DFT results

ordered Ta0.25Nb0.75Pt2 (Immm, no. 71); HSE06; calculated band gap 0.0 eV
ordered In0.4Ga0.6P0.8Sb0.2 (R3m, no. 160); PET-MAD-S 1.6 (machine-learned potential); lowest optical phonon at the zone centre (negative if imaginary) 39.19 cm⁻¹
CaTiBr6 (R-3, no. 148); LDA; calculated smallest direct gap 1.238 eV
B2 PdAl (Pm-3m, no. 221), (001)-plane biaxial strain: +1.6%, cell clamped out of plane; HSE06; calculated band gap 0.0 eV